K<sub>6</sub>O<sub>2</sub>Se (space group P-31m) by r2SCAN+rVV10 => calculated bandgap 1.07 eV
GePH (space group R3m) by HSE06+D3 => calculated bandgap 1.84 eV
Rb<sub>3</sub>In<sub>3</sub>BiSb<sub>2</sub> (rubidium indium bismuth antimonide) (space group P4/nmm) by r2SCAN+rVV10 => calculated bandgap 0.00 eV
Cs<sub>4</sub>Sn<sub>2</sub>Br<sub>3</sub>Cl<sub>9</sub> (space group P4mm) by r2SCAN meta-GGA => calculated bandgap 2.65 eV
KLiSn<sub>2</sub>Te<sub>3</sub> (potassium lithium tin telluride) (space group Pmn2<sub>1</sub>) by r2SCANh => calculated bandgap 0.77 eV
Mg5HgS6 (space group C2/c) by HSE06 hybrid DFT => calculated bandgap 2.16 eV
LiBiS2 (space group I41/amd) by HSE06 hybrid DFT => calculated bandgap 1.13 eV
In<sub>3</sub>GaSb<sub>4</sub> (indium gallium antimonide) (space group I-42m) by HSE06+D3 => calculated bandgap 0.67 eV
SnGeTe<sub>2</sub> (space group R3m) by HSE06 hybrid DFT => calculated bandgap 0.57 eV
LiCo<sub>4</sub>GaO<sub>8</sub> (lithium cobalt gallium oxide) (space group P6<sub>3</sub>mc) by r2SCAN+U => calculated bandgap 1.93 eV
K<sub>2</sub>Ge<sub>2</sub>O<sub>3</sub> (space group I2<sub>1</sub>3) by HSE06 hybrid DFT => calculated bandgap 2.47 eV
Cs<sub>5</sub>Ta<sub>4</sub>ReOF<sub>28</sub> (space group P1) by HSE06 hybrid DFT => calculated bandgap 3.22 eV